{"compound": "hexagonal AuBaSi(11-20) surface", "space_group": "P-6m2", "method": "DFT (PBE)", "surface energy [J/m²]": 0.69}
{"compound": "hexagonal thorium disilicide(20-21) surface", "space_group": "P6/mmm", "method": "r²SCAN+rVV10", "surface energy [J/m²]": 1.24}
{"compound": "tetragonal BiRh3Sc2(001) surface", "space_group": "P4/mmm", "system": "a different cut", "method": "r²SCAN+rVV10", "surface energy [J/m²]": 1.04}
{"compound": "orthorhombic NiBaSi(100) surface", "space_group": "Pnma", "system": "non-spin-polarized", "method": "DFT (r2SCAN)", "surface energy [J/m²]": 0.78}